rev-vdW-DF2 predicts that the reaction Ni(dmap)2* → Ni(CH3N(CH3)CH2C(CH3)O)(dmap)* + H* on Ni/Si-terminated NiSi(111) precovered with 7.8 Ni per nm² (1.54 nm² cell, dmap: 1-dimethylamino-2-propoxide) (remark: the barrier may be too high, as the path starts above the reactants' lowest state) has a C-H distance in the transition state (breaking bond) of 1.57 Å, a magnitude of the transition state's imaginary frequency (rigid slab) of 699 cm-1, a net Bader charge on the adsorbate in the transition state of -0.70 e and a zero-point correction to the forward barrier of -0.18 eV. rev-vdW-DF2 predicts that the reaction Ru(C6H6)(tmm)* → Ru(CH2C(CH)CH2)(C6H6)* + H* on Ru(0001) precovered with 7.5 CO per nm² (1.59 nm² cell, tmm: trimethylenemethane) has a C-H distance in the transition state (breaking bond) of 1.58 Å, a magnitude of the transition state's imaginary frequency (rigid slab) of 762 cm-1, a net Bader charge on the adsorbate in the transition state of 0.30 e and a zero-point correction to the forward barrier of -0.18 eV. rev-vdW-DF2 gives the reaction Mo((CH₃)₃CN)2Cl₂* → Mo(CH₃C(CH₂)(CH₃)N)((CH₃)₃CN)Cl₂* + H* on Mo(110) precovered with 14.3 Zn per nm² (1.75 nm² of surface per periodic cell) a C-H distance in the transition state (breaking bond) of 1.77 Å, a magnitude of the transition state's imaginary frequency (rigid slab) of 1062 cm-1, a net Bader charge on the adsorbate in the transition state of -1.13 e and a zero-point correction to the forward barrier of -0.20 eV. rev-vdW-DF2 predicts that the reaction Co(iPr-amd)2* → Co(CH3CH(CH3)NC(CH2)NCH(CH3)CH3)(iPr-amd)* + H* on Si-terminated CoSi2(111) precovered with 6.1 H per nm² (1.49 nm² cell, iPr-amd: N,N'-diisopropylacetamidinate) has a C-H distance in the transition state (breaking bond) of 1.65 Å, a magnitude of the transition state's imaginary frequency (rigid slab) of 940 cm-1, a net Bader charge on the adsorbate in the transition state of -1.23 e and a zero-point correction to the forward barrier of -0.21 eV. rev-vdW-DF2 predicts that the reaction Ir(EtCp)(cod)* → Ir(cyclo[CCH2CH2CHCHCH2CH2CH])(EtCp)* + H* on Ir(211) precovered with 5.5 H per nm² (1.82 nm² cell, cod: 1,5-cyclooctadiene) (remark: the barrier may be far too high, as the path may not begin at the reactant's lowest pose) has a C-H distance in the transition state (breaking bond) of 1.43 Å, a magnitude of the transition state's imaginary frequency (rigid slab) of 598 cm-1, a net Bader charge on the adsorbate in the transition state of -0.02 e and a zero-point correction to the forward barrier of -0.10 eV. rev-vdW-DF2 gives *HCHO → *HCO + *H on Ni₂Al₃(101̄1) (Al-terminated) (remark: the barrier may be too low, as DFT didn't follow the whole path) a C-H distance in the transition state (breaking bond) of 1.88 Å, a magnitude of the transition state's imaginary frequency (rigid slab) of 470 cm-1, a net Bader charge on the adsorbate in the transition state of -1.66 e and a zero-point correction to the forward barrier of -0.16 eV. rev-vdW-DF2 predicts that CH₃CH₂CH₂* → CH₃CH₂CH* + H* on Si-terminated ZrSi₂(021) (c < a < b) has a C-H distance in the transition state (breaking bond) of 1.81 Å, a magnitude of the transition state's imaginary frequency (rigid slab) of 856 cm-1, a net Bader charge on the adsorbate in the transition state of -1.16 e and a zero-point correction to the forward barrier of -0.17 eV. rev-vdW-DF2 gives the step 1,3-cyclohexadiene* → cyclo[CH₂CHCHCHCHCH]* + H* on Rh(111) bearing a precoverage of 6.0 Cl atoms per nm² (1.01 nm² cell, chd: 1,3-cyclohexadiene) (remark: the layer rearranges into a higher form than its reference, and a lower one may exist) a C-H distance in the transition state (breaking bond) of 1.45 Å, a magnitude of the transition state's imaginary frequency (rigid slab) of 425 cm-1, a net Bader charge on the adsorbate in the transition state of 0.07 e and a zero-point correction to the forward barrier of -0.15 eV. rev-vdW-DF2 predicts that the reaction Ti(N(CH3)2)2Cl2* → Ti(CH3NCH2)(N(CH3)2)Cl2* + H* on Si-terminated C54-TiSi2(111) precovered with 3.7 N(CH3)2 per nm² (1.36 nm² of surface per periodic cell) has a C-H distance in the transition state (breaking bond) of 1.95 Å, a magnitude of the transition state's imaginary frequency (rigid slab) of 132 cm-1, a net Bader charge on the adsorbate in the transition state of -0.56 e and a zero-point correction to the forward barrier of -0.16 eV. rev-vdW-DF2 predicts that the reaction Ni(CH2CHCH2)(Cp)* → Ni(CH2CCH2)(Cp)* + H* on Ni-terminated δ-Ni2Si(100) (axes b < a < c) precovered with 3.8 Cl per nm² (1.05 nm² of surface per periodic cell) (remark: the layer rearranges into a higher form than its reference, and a lower one may exist) has a C-H distance in the transition state (breaking bond) of 1.86 Å, a magnitude of the transition state's imaginary frequency (rigid slab) of 437 cm-1, a net Bader charge on the adsorbate in the transition state of -0.29 e and a zero-point correction to the forward barrier of -0.17 eV. rev-vdW-DF2 predicts that the reaction Ti(CH3CH(CH3)O)2* → Ti(CH3CH(CH2)O)(CH3CH(CH3)O)* + H* on Si/Ti-terminated Ti5Si3(0001) (remark: the program warned about an electronic state) has a C-H distance in the transition state (breaking bond) of 1.46 Å, a magnitude of the transition state's imaginary frequency (rigid slab) of 1149 cm-1, a net Bader charge on the adsorbate in the transition state of -0.54 e and a zero-point correction to the forward barrier of -0.18 eV. rev-vdW-DF2 predicts that the reaction Cu(hfac)(cod)* → Cu(CF3C(O)CC(CF3)O)(cod)* + H* on Al/Cu-terminated θ-CuAl2(101) (cod: 1,5-cyclooctadiene, hfac: hexafluoroacetylacetonate) (remark: the surface itself rearranges; the barrier may be too low, as DFT didn't follow the whole path; a much lower path may exist; it probably has a faster way to split) has a C-H distance in the transition state (breaking bond) of 1.57 Å, a magnitude of the transition state's imaginary frequency (rigid slab) of 957 cm-1, a net Bader charge on the adsorbate in the transition state of -1.91 e and a zero-point correction to the forward barrier of -0.20 eV. rev-vdW-DF2 gives the reaction NiCp(NO)* → Ni(cyclo[CCHCHCHCH])(NO)* + H* on Al-terminated NiAl(100) (remark: it probably has a faster way to split) a C-H distance in the transition state (breaking bond) of 1.65 Å, a magnitude of the transition state's imaginary frequency (rigid slab) of 1313 cm-1, a net Bader charge on the adsorbate in the transition state of -3.76 e and a zero-point correction to the forward barrier of -0.18 eV. rev-vdW-DF2 gives the surface reaction cyclo[CH(CH₂CH₃)CH₂CH₂CH₂CH₂](ads) → cyclo[C(CH₂CH₃)CH₂CH₂CH₂CH₂](ads) + H(ads) on RuAl(110) with mixed Al/Ru termination a C-H distance in the transition state (breaking bond) of 1.63 Å, a magnitude of the transition state's imaginary frequency (rigid slab) of 889 cm-1, a net Bader charge on the adsorbate in the transition state of -0.23 e and a zero-point correction to the forward barrier of -0.15 eV. rev-vdW-DF2 gives the reaction Rh(Cp)* → Rh(cyclo[CCHCHCHCH])* + H* on Al/Rh-terminated RhAl(110) precovered with 3.0 Cl per nm² (1.01 nm² of surface per periodic cell) a C-H distance in the transition state (breaking bond) of 1.65 Å, a magnitude of the transition state's imaginary frequency (rigid slab) of 756 cm-1, a net Bader charge on the adsorbate in the transition state of -0.84 e and a zero-point correction to the forward barrier of -0.18 eV. rev-vdW-DF2 predicts that the reaction Pt(CH3)3(Cp)* → Pt(cyclo[CCHCHCHCH])(CH3)3* + H* on Si-terminated PtSi(011) (axes b < a < c) precovered with 3.8 N(CH3)2 per nm² (1.58 nm² cell) has a C-H distance in the transition state (breaking bond) of 1.52 Å, a magnitude of the transition state's imaginary frequency (rigid slab) of 1291 cm-1, a net Bader charge on the adsorbate in the transition state of -0.58 e and a zero-point correction to the forward barrier of -0.18 eV. rev-vdW-DF2 gives the bond scission step c-[C(CH₃)CH₂CH₂CH₂CH₂]* → c-[C(CH₃)CH₂CH₂CH₂CH]* + H* on the Sc/Si termination of ScSi(010) (lattice constants c < a < b) a C-H distance in the transition state (breaking bond) of 1.73 Å, a magnitude of the transition state's imaginary frequency (rigid slab) of 464 cm-1, a net Bader charge on the adsorbate in the transition state of -0.78 e and a zero-point correction to the forward barrier of -0.16 eV. rev-vdW-DF2 predicts that H transfer from adsorbed CH₃CH₂CH₂ to the Mo/Si-terminated tetragonal MoSi₂(110) surface to give CH₃CH₂CH* and H* has a C-H distance in the transition state (breaking bond) of 1.75 Å, a magnitude of the transition state's imaginary frequency (rigid slab) of 750 cm-1, a net Bader charge on the adsorbate in the transition state of -0.98 e and a zero-point correction to the forward barrier of -0.17 eV. rev-vdW-DF2 predicts that the reaction Co(iPr-amd)2* → Co(CH3CH(CH3)NC(CH3)NC(CH3)CH3)(iPr-amd)* + H* on Co/Si-terminated CoSi(100) precovered with 14.1 Si per nm² (1.56 nm² cell, iPr-amd: N,N'-diisopropylacetamidinate) (remark: the surface itself rearranges; DFT didn't follow the whole path) has a C-H distance in the transition state (breaking bond) of 1.74 Å, a magnitude of the transition state's imaginary frequency (rigid slab) of 552 cm-1, a net Bader charge on the adsorbate in the transition state of -0.60 e and a zero-point correction to the forward barrier of -0.16 eV.